| formula | symmetry | system | functional | remark | result |
|---|---|---|---|---|---|
| L21 VCo2Al | - | neutral vacant vanadium site (Va_V), 32 atoms per supercell | GGA-PBEsol | doubtful: the average over energy may be far from the value at the Fermi level itself, and can even change the other way | DOS spin polarization near E_F 46.71 % |
| Mg2Ag | I4/mmm | - | r²SCAN | doubtful | average DOS within approximately ±0.4 eV of the Fermi level 0.198 states/eV per atom |
| Al4BAs4Sb | #1 | lead at the aluminum position (Pb_Al) (site 1 of 4), 1 out of 12 | GGA-PBEsol | - | cell parameter a 3.951 Å; b-axis lattice constant 5.651 Å; c-axis lattice parameter 10.63 Å; average distance from the impurity site to the 4 nearest atoms 2.784 Å; relative change in volume per atom 1.946 % |
| B2 CuPd | Pm-3m | Ag substituting for Cu, 1 in 16 | GGA-PBEsol | doubtful | average DOS within approximately ±0.4 eV of the Fermi level 0.649 states/eV per atom |
| HfZrO4 | I41/a | - | GGA-PBEsol | - | max. Γ phonon freq. (computed cell) 694.2 1/cm; mixing enthalpy with respect to P42/nmc ZrO2 and P42/nmc HfO2 0.340 meV atom⁻¹ |
| InAl4GaAs6 | #156 | - | PET-MAD-S 1.6+D3(BJ) (machine-learned potential) | - | cell volume per atom 23.4 Å³/atom |
| GePtS2Se2 | #10 | - | HSEsol | - | calculated energy gap 0.77 eV |
| monoclinic ZrO2 | P21/c | - | GGA-PBEsol | - | minimum nearest-neighbour distance 2.052 Å |
| Ge3Si3N8 | R-3m | - | GGA-PBE | - | calculated max. energy gap near E_F 2.588 eV; calculated energy gap between occupied and unoccupied states 2.588 eV |
| FeB-type TiSi | Pnma | neutral Ti vacancy, 32-atom cell | GGA-PBEsol | - | average DOS within approximately ±0.4 eV of the Fermi level 0.489 states/eV per atom |
| (010) FeNiB2 surface | #38 | 5.7 Å thick layer | GGA-PBEsol | - | net spin moment 0.20 Bohr magnetons per atom |
| (010) VMnAlB2 surface | #38 | 4.4 Å thick layer | GGA-PBEsol | doubtful | electron work function 4.42 eV |
| (100) GaAl4As5 surface | #44 | 8.0 Å thick layer | HSE06@PBE | - | EA 3.91 eV |
| Na3AgIn2 | #227 | neutral indium antisite on the sodium site (In_Na), 24-site supercell, all Δμ = 0 relative to the elemental phases | PET-OMat-S (machine-learned potential) | - | E_form 0.15 eV |
| orthorhombic MnP | Pnma | (001) surface, 5.8 Å film | GGA-PBE | - | average DOS within approximately ±0.2 eV of the Fermi level 0.805 states/eV per atom; DOS spin polarization near E_F -36.26 %; maximum site-projected spin moment 2.333 μB |
| (11-20) hexagonal cadmium(II) selenide surface | - | 8.6 Å thick layer | r²SCAN | - | surface energy 0.32 J/m2 |